{"compound": "gaseous n-C5H12⁺", "system": "doublet, cation of: pentane", "method": "ωB97X-D3(BJ)", "zero-point vibrational energy [eV]": 4.236}
{"compound": "gaseous CHBrI", "system": "name: bromoiodomethyl radical", "method": "ωB97X-D3(BJ)", "zero-point vibrational energy [eV]": 0.386}
{"compound": "gaseous MgH2⁻", "system": "doublet, anion of: magnesium dihydride", "method": "ωB97X-D3(BJ)", "remark": "the ion is at best metastable", "zero-point vibrational energy [eV]": 0.199}
{"compound": "gaseous Ta(NtBu)(NH2)⁺", "system": "doublet, cation of: amido(tert-butylimido)tantalum", "method": "ωB97X-D3(BJ)", "zero-point vibrational energy [eV]": 4.174}
{"compound": "gaseous VOF2⁺", "system": "singlet, cation of: difluorooxovanadium", "method": "ωB97X-D3(BJ)", "zero-point vibrational energy [eV]": 0.236}
{"compound": "gaseous GeF4(thf)", "system": "name: tetrafluoro(tetrahydrofuran)germanium", "method": "ωB97X-D3(BJ)", "zero-point vibrational energy [eV]": 3.556}
{"compound": "gaseous Ge(OEt)⁺", "system": "singlet, cation of: ethoxogermanium", "method": "ωB97X-D3(BJ)", "zero-point vibrational energy [eV]": 1.922}
{"compound": "gaseous SiH3(Me-amd)⁻", "system": "doublet, anion of: (N,N'-dimethylacetamidinato)silane", "method": "ωB97X-D3(BJ)", "remark": "the ion is at best metastable", "zero-point vibrational energy [eV]": 4.178}